1. hexagonal Cu3 Ga1 Nb2(20-23) (P6_3/mmc, no. 194): r2SCAN surface energy γ 2.18 J/m2
2. tetragonal Ga2 Nb1 Zn1 (P4/mmm, no. 123): r2SCAN+rVV10 enthalpy of formation -0.25 eV/atom
3. CuAl2-type FeSn2: r2SCAN bulk modulus B 81 GPa
4. orthorhombic As1 Mg1 P1 Si1 (I2_12_12_1, no. 24): r2SCAN+rVV10 net spin moment 0.00 μ_B/atom
5. Sc2Zr2N3 (C2/m): r2SCAN enthalpy of formation -1.77 eV/atom
6. Cs2PbO2 (P-1): r2SCAN V/N 28.9 Å³/atom
7. monoclinic Ge1 Sb1 Se1 (C2/m, no. 12): HSE06 calculated E_g^dir 1.15 eV, calculated band gap in the presence of spin-orbit coupling 0.58 eV
8. orthorhombic Ba8 La4 N1 O11 (Pmm2, no. 25): r2SCAN theoretical density 6.46 g/cm^3, E_coh 5.57 eV/atom, electronic density of states at the Fermi level N(E_F) 0.238 per eV per atom
9. 2H-NbS2 (P63/mmc): HSE06 calculated E_g^dir 0.63 eV
10. orthorhombic F6 N1 Nb1 O2 (Cmmm, no. 65): evGW0 calculated band gap 9.50 eV
11. monoclinic Al2 O4 Sr1 (C2, no. 5): r2SCAN donor level depth E_C − E_D (hydrogenic model) 104.1 meV, a_B* of a hydrogen-like donor 7.6 Å, static relative permittivity ε_r screening a point charge 10.0
12. tetragonal Ge1 S3 Sc4 (I4/mmm, no. 139): r2SCAN+rVV10 V/N 18.4 Å³/atom
13. tetragonal Pd9 Ta2 Zr1(001) (I4/mmm, no. 139): r2SCAN surface energy γ 1.95 J/m2
14. cubic Al1 Ga26 N27 (Fm-3m, no. 225): r2SCANh theoretical density 7.38 g/cm^3, formation energy with respect to competing phases 469 meV/atom
15. Sr2MoO5 (P1), (011) surface: r2SCAN+U energy of adsorption E_ad of H bound to an anion -0.41 eV
16. triclinic Bi7 In1 O48 V8 Zn16 (P1, no. 1): HSE06 calculated band gap 3.86 eV
17. tetragonal Fe2 Zn5 (P4/mbm, no. 127): r2SCAN, with faces that a learned potential relaxed and DFT didn't E_form of a 5 nm particle from MLFF-relaxed slabs not re-relaxed in DFT 0.194 eV/atom
18. wurtz-stannite Cu2MgSiS4: HSE06 enthalpy of formation -0.86 eV/atom
19. orthorhombic Ge1 Rh1 Ti1 (Pnma, no. 62), spin-paired calculation: r2SCAN V/N 15.1 Å³/atom
20. monoclinic Al15 As8 Bi8 W1 (C2, no. 5): r2SCAN+rVV10 modulus of rigidity 29 GPa, elastic modulus 74 GPa
21. cubic perovskite BaMoO3 (Pm-3m): PBEsol (remark: with most of the surface rearranged) area-averaged γ of the equilibrium crystal shape (ECS) 1.363 J/m2, area fraction of the dominant facet family in the Wulff shape 54 %, flatness of the minimum-surface-energy crystal shape 1, crystal elongation from the Wulff construction 1, equilibrium crystal shape (ECS) sphericity Ψ 0.96, ΔE_f (5 nm particle) -2.378 eV/atom
22. tetragonal Be4 Ti1(101) (I4/mmm, no. 139): r2SCAN surface energy γ 2.60 J/m2
23. monoclinic O24 Ti7 Zr5 (Pc, no. 7): r2SCAN+rVV10 V/N 10.6 Å³/atom
24. orthorhombic PdSi(010), slab: large: learned potential, on a structure that it relaxed and DFT didn't MLIP adsorption energy of O (MLIP-relaxed structure, no DFT relaxation) -0.99 eV